With AM05, we obtain for a neutral Zn interstitial in BaMgZn2Al2 (space group P-3m1) (24-atom cell) a near-Fermi-level density of states (DOS, window half-width ≈ 0.4 eV) of 0.454 states/eV per atom.

With LDA, we obtain for Cr substituting for W (site 1 of 2) in TiW4Si10 (space group I4/mmm) (12.5% Cr) a near-Fermi-level density of states (DOS, window half-width ≈ 0.4 eV) of 0.215 states/eV per atom.

With r²SCAN+SOC, we obtain for Pt at the Rh position (Pt_Rh) in Ir4Rh (space group C2/m, No. 12) (1 in 6) a near-Fermi-level density of states (DOS, window half-width ≈ 0.4 eV) of 0.971 states/eV per atom.

With GAM, we obtain for In3La3RhSn2 (space group P31m, No. 157) a near-Fermi-level density of states (DOS, window half-width ≈ 0.4 eV) of 0.650 states/eV per atom.

Calculations on Pd6CuIn5 (space group C2/m) with BEEF-vdW yield a near-Fermi-level density of states (DOS, window half-width ≈ 0.4 eV) of 0.374 states/eV per atom.

Calculations on Cu2Ga2Y (space group I4/mmm, No. 139) with r²SCAN yield a near-Fermi-level density of states (DOS, window half-width ≈ 0.4 eV) of 0.447 states/eV per atom.

With r²SCAN+SOC, we obtain for Ba2SrPd9 (space group C2/m) (remark: doubtful: the average over energy may be far from the value at the Fermi level itself, and can even change the other way) a near-Fermi-level density of states (DOS, window half-width ≈ 0.4 eV) of 0.647 states/eV per atom.

Calculations on HfMgPd2 (space group P6_3/mmc, No. 194) with SCAN+rVV10 yield a near-Fermi-level density of states (DOS, window half-width ≈ 0.4 eV) of 0.554 states/eV per atom.

Calculations on neutral Ni on the Pt site (Ni_Pt) in Fe3Ni3PdPt (space group P4mm, No. 99) (32-atom cell) with r²SCAN yield a near-Fermi-level density of states (DOS, window half-width ≈ 0.4 eV) of 0.747 states/eV per atom, a DOS spin polarization near E_F of -63.35 %, a net μ_spin per cell of 48.47 μB and a maximum spin magnetic moment on a single atom of 3.277 μB.

With SCAN+rVV10, we obtain for the neutral N interstitial (N_i) in Au6MgZn5 (space group C2/m, No. 12) (24-atom cell) a near-Fermi-level density of states (DOS, window half-width ≈ 0.4 eV) of 0.237 states/eV per atom.

Calculations on Al7NiRu6 (space group R-3, No. 148) with WC yield a near-Fermi-level density of states (DOS, window half-width ≈ 0.4 eV) of 0.694 states/eV per atom.

With HSE, we obtain for neutral Au on the Zn site (Au_Zn) in Au3Ga4Sr2Zn (space group P-4m2, No. 115) (40-atom cell) a near-Fermi-level density of states (DOS, window half-width ≈ 0.4 eV) of 0.382 states/eV per atom.

With TM, we obtain for a neutral Zr-on-Sn antisite in Zr6CoSn2 (space group P-62m) (27-atom cell) a near-Fermi-level density of states (DOS, window half-width ≈ 0.4 eV) of 1.023 states/eV per atom.

Calculations on Ni substituting for Co (next to 6 Co and 8 Mn) in Mn4Co5Ga (space group P4/mmm) (1 in 20) with r²SCAN+rVV10 yield a near-Fermi-level density of states (DOS, window half-width ≈ 0.4 eV) of 0.725 states/eV per atom, a DOS spin polarization near E_F of 47.26 %, a net μ_spin per cell of 69.03 μB and a maximum spin magnetic moment on a single atom of 3.222 μB.

Calculations on Bi at the Sn position (Bi_Sn) in Hf6MnSn2 (space group P-62m, No. 189) (1 in 6) with HSE yield a near-Fermi-level density of states (DOS, window half-width ≈ 0.4 eV) of 0.649 states/eV per atom.

Calculations on Mg8YZn4 (space group C2/m, No. 12) with HISS yield a near-Fermi-level density of states (DOS, window half-width ≈ 0.4 eV) of 0.269 states/eV per atom.

Calculations on In at the Ga position (In_Ga) in Ca5GaGe2 (space group I4/mcm, No. 140) (1 in 4) with r²SCAN (remark: doubtful: the average over energy may be far from the value at the Fermi level itself, and can even change the other way) yield a near-Fermi-level density of states (DOS, window half-width ≈ 0.4 eV) of 0.590 states/eV per atom.

Calculations on In2PSb (space group P-3m1) with HSE yield a near-Fermi-level density of states (DOS, window half-width ≈ 0.4 eV) of 0.336 states/eV per atom.

With HSEsol, we obtain for a neutral missing Sc atom (v_Sc) (next to 3 P and 3 S) in P3S4Sc8 (space group C2/m, No. 12) (30-atom cell) a near-Fermi-level density of states (DOS, window half-width ≈ 0.4 eV) of 0.309 states/eV per atom.

Calculations on a neutral Zr vacancy (15-fold site) in Zr10MnSb5 (space group C2) (32-atom cell) with HSE yield a near-Fermi-level density of states (DOS, window half-width ≈ 0.4 eV) of 0.592 states/eV per atom, a DOS spin polarization near E_F of -0.70 %, a net μ_spin per cell of 7.212 μB and a maximum spin magnetic moment on a single atom of 4.224 μB.

Calculations on Nb4Ru5Zn (space group P4/mmm, No. 123) with r²SCAN yield a near-Fermi-level density of states (DOS, window half-width ≈ 0.4 eV) of 0.965 states/eV per atom.

Calculations on RhAu2Bi4 (space group C2/m) with GGA-PBEsol yield a near-Fermi-level density of states (DOS, window half-width ≈ 0.4 eV) of 0.471 states/eV per atom.

Calculations on I at the Te position (I_Te) in In2Te (space group P-3m1, No. 164) (1 in 9) with HSE (remark: doubtful) yield a near-Fermi-level density of states (DOS, window half-width ≈ 0.4 eV) of 0.213 states/eV per atom.

With vdW-DF-cx, we obtain for Ir at the Pt position (Ir_Pt) in 1T-platinum diselenide (space group P-3m1, No. 164) (1 in 18) a near-Fermi-level density of states (DOS, window half-width ≈ 0.4 eV) of 0.235 states/eV per atom.